[DFT (PBEsol)] SrCu3Si2 (No. 194): calculated bandgap = 0.00 eV
[hybrid DFT (HSE06)] Sr4In2Ga (No. 166): calculated bandgap = 0.00 eV
[hybrid DFT (HSE06)] (10-10) CoMoAs2 surface (No. 194), t_film = 8.9 Å: calculated bandgap = 0.00 eV
[DFT (PBEsol)] Y6Zn3Si2Ge (No. 12): calculated bandgap = 0.00 eV
[hybrid DFT (HSE06)] (110) MgZrPd2 surface (No. 225), t_film = 4.6 Å: calculated bandgap = 0.00 eV
[HISS] (001) CoCr2Se4 surface (No. 12), t_film = 16.3 Å: calculated bandgap = 0.00 eV
[HISS] (11-20) Pb4CdS3Se2 surface (No. 160), t_film = 4.2 Å: calculated bandgap = 2.78 eV
[vdW-DF-cx+U+SOC] La3O8 (No. 162): calculated bandgap = 0.00 eV
[DFT (LDA)] Sc5Ir4Pd (No. 123): calculated bandgap = 0.00 eV
[hybrid DFT (HSE06)] (001) NbW surface (No. 129), t_film = 6.5 Å: calculated bandgap = 0.00 eV
[hybrid DFT (HSE06)] NaLuSO (No. 43) (remark: doubtful: the cell's symmetry or starting geometry may have kept it from a lower structure): calculated bandgap = 3.79 eV
[hybrid DFT (HSE06)] CaMg2Al2N4 (No. 8): calculated bandgap = 3.45 eV
[hybrid DFT (HSE06)] Cr2ZrS4 (C2/m), (001) surface, 5.4 Å film: calculated bandgap = 0.00 eV
[hybrid DFT (HSE06)] (110) CoB surface (No. 141), t_film = 4.1 Å: calculated bandgap = 0.00 eV; vs experiment: bulk CoB (Pnma): band gap = 0 eV (a metal, no gap)
[DFT (r2SCAN)] Ru2CuAl3 (Cmmm), (010) surface, 12.5 Å film: calculated bandgap = 0.00 eV
[hybrid DFT (HSE06)] MgRuIn2 (No. 63): calculated bandgap = 0.00 eV